DFT results

| Formula | Symmetry | Case | Theory | Unrelaxed E_sep (opening δ = 0.25 Å) [J m⁻²] | Unrelaxed E_sep (opening δ = 0.45 Å) [J m⁻²] | Unrelaxed E_sep (opening δ = 0.51 Å) [J m⁻²] | Unrelaxed E_sep (opening δ = 0.65 Å) [J m⁻²] | Unrelaxed E_sep (opening δ = 0.9 Å) [J m⁻²] | Unrelaxed E_sep (opening δ = 1.4 Å) [J m⁻²] |
|---|---|---|---|---|---|---|---|---|---|
| Al | Fm-3m | cleavage through a sheet of Mo on Al sites in the (111) plane, 3.63 Mo per nm² or 1 per 4 primitive cells of the plane, neutral cell, cut between atomic planes 2.30 Å apart | r²SCAN | 0.183 | 0.482 | 0.580 | 0.806 | 1.165 | 1.659 |